compound	space group	functional	result
GaLaSn	Cc	r²SCAN	Im ε_inter at ħω = 3 eV 19; Im ε_inter at ħω = 5 eV 9.2
Heusler GaNi2Zr	-	r²SCAN	Im ε_inter at ħω = 3 eV 15; Im ε_inter at ħω = 5 eV 14
B2 LuIr	Pm-3m	r²SCAN	Im ε_inter at ħω = 0.5 eV 123; Im ε_inter at ħω = 0.75 eV 85; Im ε_inter at ħω = 1 eV 47; Im ε_inter at ħω = 1.25 eV 31; Im ε_inter at ħω = 1.5 eV 21; Im ε_inter at ħω = 2 eV 9.6
Au4In3Y	R-3m	r²SCAN	Im ε_inter at ħω = 0.5 eV 77; Im ε_inter at ħω = 0.75 eV 77; Im ε_inter at ħω = 1 eV 54; Im ε_inter at ħω = 1.25 eV 41; Im ε_inter at ħω = 1.5 eV 32; Im ε_inter at ħω = 2 eV 22
Ga4NiRh2Sr	R-3m	r²SCAN	Im ε_inter at ħω = 3 eV 7.7; Im ε_inter at ħω = 5 eV 6.1
Nb2PtBe2	P4/mbm	r²SCAN	Im ε_inter at ħω = 3 eV 17; Im ε_inter at ħω = 5 eV 11
Cd2Tm	P6/mmm	r²SCAN	Im ε_inter at ħω = 3 eV 12; Im ε_inter at ħω = 5 eV 6.1
B4MgTa	Immm	r²SCAN	Im ε_inter at ħω = 0.5 eV 5.1; Im ε_inter at ħω = 0.75 eV 5.6; Im ε_inter at ħω = 1 eV 8.8; Im ε_inter at ħω = 1.25 eV 13; Im ε_inter at ħω = 1.5 eV 17; Im ε_inter at ħω = 2 eV 16